First-principles data

Ni3Al4 in C2/m / DFT (LDA) (remark: doubtful: it includes the strain energy of another functional's geometry) / formation energy -0.43 eV per atom
Cu2CdSn in P-6m2, (11-20) face, 6.3-Å-thick slab / DFT-PBE / work function 4.31 eV
Hf2ZrSnSi4O16 in P-4m2 / DFT (r2SCAN) (remark: doubtful: it includes the strain energy of another functional's geometry) / energy of mixing from HfSnSi2O8 and HfZrSi2O8 in the I-4m2 structure 0.200 meV/atom
TaNbN in P4/nmm, (100) face, 6.3-Å-thick slab / DFT-PBEsol / density of states within about 0.2 eV of the Fermi level 0.798 states/eV per atom
Li2Al2Si3GeO12 in P1 / PBE+D3(BJ) / electron effective mass 0.52 electron masses
ZrSSe in Cm, freestanding sheet, 1-layer-thick film / r²SCANh / theoretical smallest direct gap 1.648 eV
TiV2MoSi8 in Pmm2 / PET-MAD-S 1.6 (machine-learned potential) / volume 13.3 Å³ per atom
ordered MgS0.25Te0.75 in P3m1, bismuth substituting for tellurium (site 2 of 3), 1/12 substitution / hybrid DFT (HSE06) (remark: doubtful: the cells may be in different spin or electronic states, so their differences needn't come from the stated change) / theoretical widest gap near the Fermi level 1.444 eV / net spin moment of the cell 0.000 μB / largest spin moment on one atom 0.000 μB